Calculated properties

monoclinic Ca2ScSbO6 (P21/c, no. 14), (10-1) facet
functional: r²SCAN
surface energy σ: 1.47 J/m^2

hexagonal KZnP (P63/mmc, no. 194), (11-23) facet
functional: r²SCAN
surface energy σ: 0.55 J/m^2

Zr5ZnPb3 (P63/mcm), (11-22) surface
functional: r²SCAN
surface energy σ: 1.48 J/m^2

cubic Hf2NbAl (Fm-3m, no. 225), (210) facet
functional: r²SCAN
surface energy σ: 2.11 J/m^2

tetragonal K2HgSnS4 (I-42m, no. 121), (100) facet
functional: r²SCAN
surface energy σ: 0.24 J/m^2

tetragonal Mg3MoN4 (I-42m, no. 121), (213) facet
functional: r²SCAN
remark: may be polar
surface energy σ: 2.06 J/m^2

monoclinic BaSiP2 (C2/c, no. 15), (11-2) facet
functional: r²SCAN
surface energy σ: 0.72 J/m^2

SrRuSi (P4/nmm), (001) surface
functional: r²SCAN
surface energy σ: 0.28 J/m^2

modified spinel cobalt orthosilicate, (100) facet
functional: r²SCAN
surface energy σ: 1.30 J/m^2

tetragonal Ba2HfO4 (I4/mmm, no. 139), (001) facet
functional: r²SCAN
surface energy σ: 0.59 J/m^2

rhombohedral Cd5Te4Se (R3m, no. 160), (11-23) facet
functional: r2SCAN+rVV10
surface energy σ: 0.45 J/m^2

monoclinic SrFeSbO5 (C2/c, no. 15), (110) facet
functional: r2SCAN+U
surface energy σ: 1.28 J/m^2